When KYZr2O6 in Amm2 is calculated with SevenNet-0 (machine-learned potential), the minimum optical phonon frequency ω_min at the Γ point (imaginary modes negative) is -66.39 1/cm.
When HfZr2O6 in #5 is calculated with revPBE, the minimum optical phonon frequency ω_min at the Γ point (imaginary modes negative) is 19.06 1/cm.
We ran GGA-PBEsol on hcp Ti (+2.4% biaxial (0001) strain at constant perpendicular cell length) and found that its minimum optical phonon frequency ω_min at the Γ point (imaginary modes negative) is 133.2 1/cm.
When GaY2N3 in P3m1 is calculated with MACE-MPA-0 (machine-learned potential), the minimum optical phonon frequency ω_min at the Γ point (imaginary modes negative) is 56.62 1/cm.
When wurtzite HgS in #186 is calculated with Stillinger-Weber (force field), the minimum optical phonon frequency ω_min at the Γ point (imaginary modes negative) is 54.82 1/cm.
We ran PBE+D3(BJ) on LiHgP in F-43m (+1% biaxial strain in the (111) plane) and found that its minimum optical phonon frequency ω_min at the Γ point (imaginary modes negative) is 160.1 1/cm.
When SnScSbS4 in #119 is calculated with PET-MAD-S 1.6 (machine-learned potential), the minimum optical phonon frequency ω_min at the Γ point (imaginary modes negative) is -151.4 1/cm.
We ran r²SCAN on LiBaAs in #187 (+2.4% biaxial (0001) strain at constant perpendicular cell length) (remark: doubtful) and found that its minimum optical phonon frequency ω_min at the Γ point (imaginary modes negative) is 75.67 1/cm.